DFT-r2SCAN run on Ir (Fm-3m), cleavage through a sheet of Re on Ir sites in the (111) plane, 3.91 Re per nm² or 1 per 4 primitive cells of the plane, neutral cell, cut between atomic planes 2.22 Å apart (remark: this method missed its lab check) finished: change in relaxed work of separation per Re atom (bulk-to-surface segregation energy, negative if embrittling) = 0.39 eV, change in relaxed work of separation ΔW_sep/W_sep,0 relative to the pure crystal = 4.9 %